Calculated properties

Calculations on Mn6FeNi7 in P4/mmm, No. 123 (-1.5% isotropic strain within the (001) plane) with GGA-PBE yield a net magnetization of 2.13 μB/atom.